{"compound": "K3AcU2O9", "space_group": "P-3m1", "method": "r2SCAN shifted to the HSE06 gap", "refractive index at long wavelengths": 1.95, "electronic permittivity": 3.79, "refractive index at 589 nm": 2.00, "birefringence at long wavelengths": 0.004, "birefringence at 589 nm": 0.004, "Abbe number": 25}
{"compound": "Cs2WBr4Cl2", "space_group": "C2/m, monoclinic", "method": "r2SCAN+U+rVV10 shifted to the HSE06 gap", "refractive index at long wavelengths": 2.00, "electronic permittivity": 4.02, "refractive index at 589 nm": 2.19, "birefringence at long wavelengths": 0.028, "birefringence at 589 nm": 0.161, "onset of direct absorption at 1 per μm [eV]": 1.54}
{"compound": "FeSn2V3(PO4)6", "space_group": "P1, triclinic", "method": "r2SCAN+U shifted to the HSE06 gap", "refractive index at long wavelengths": 1.92, "electronic permittivity": 3.68, "refractive index at 589 nm": 2.32, "birefringence at long wavelengths": 0.090, "birefringence at 589 nm": 0.488, "onset of direct absorption at 1 per μm [eV]": 2.13}
{"compound": "ordered Cs0.5Na0.5ClO4", "space_group": "R-3m, rhombohedral", "method": "r2SCAN shifted to the HSE06 gap", "refractive index at long wavelengths": 1.57, "electronic permittivity": 2.46, "refractive index at 589 nm": 1.58, "birefringence at long wavelengths": 0.006, "birefringence at 589 nm": 0.006, "Abbe number": 78}
{"compound": "HoIrF7", "space_group": "P21", "method": "r2SCAN shifted to the HSE06 gap", "refractive index at long wavelengths": 1.66, "electronic permittivity": 2.74, "refractive index at 589 nm": 1.91, "birefringence at long wavelengths": 0.086, "birefringence at 589 nm": 0.231, "onset of direct absorption at 1 per μm [eV]": 2.19}
{"compound": "Mn4(PO4)3", "space_group": "Cc", "method": "r2SCAN+U shifted to the HSE06 gap", "refractive index at long wavelengths": 1.88, "electronic permittivity": 3.52, "refractive index at 589 nm": 2.14, "birefringence at long wavelengths": 0.282, "birefringence at 589 nm": 1.035, "onset of direct absorption at 1 per μm [eV]": 1.87}
{"compound": "Li2ZnGeO4", "space_group": "Pc, monoclinic", "method": "r2SCAN shifted to the HSE06 gap", "refractive index at long wavelengths": 1.72, "electronic permittivity": 2.95, "refractive index at 589 nm": 1.74, "birefringence at long wavelengths": 0.011, "birefringence at 589 nm": 0.012, "Abbe number": 46}
{"compound": "Rb3PaO4", "space_group": "P2/c, monoclinic", "method": "r2SCAN shifted to the HSE06 gap", "refractive index at long wavelengths": 1.78, "electronic permittivity": 3.18, "refractive index at 589 nm": 1.82, "birefringence at long wavelengths": 0.052, "birefringence at 589 nm": 0.057, "Abbe number": 34}